Simulation summary

1. a-In–Ga–Zn–O with cation ratio In:Ga:Zn = 4:1:1, In atom (bonded to 6 O; 3.91 Å from the defect) at an O vacancy holding two H (charge +2; as one H on metal and a hydroxyl; the missing O was bonded to 4 In; nearest metals In at 2.1 Å, In at 2.3 Å, In at 2.5 Å, In at 2.6 Å and Ga at 3.3 Å): r2SCAN meta-GGA (remark: not checked against measurements; a learned potential made the glass; without the cell's charged background, about 0.2 eV higher per unit of positive charge; with the core hole its sign may differ) In 1s BE shift (initial state only) vs. mean In BE of the defect-free film 0.52 eV, change in the atom's initial-state In 1s binding energy on introducing the defect 0.27 eV